First-principles data

PBEsol on HSE06 geometries run on hexagonal La2O3 (space group P-3m1), N on O's site next to N on O's site, charge +2, spin 1, on the O site with 6 La at a mean 2.73 Å and the O site with 4 La at a mean 2.39 Å, about Cs symmetry, nucleus: La with 5 O at 2.28 to 2.66 Å and 2 N at 2.47 to 3.04 Å, 3.04 Å from the atom with the most spin, mean of 2 alike (remark: the isotropic part lacks core polarization) finished: isotropic ¹³⁹La hyperfine coupling a = 34.1 MHz, axial ¹³⁹La hyperfine coupling b (A∥ = a + 2b) = 8.38 MHz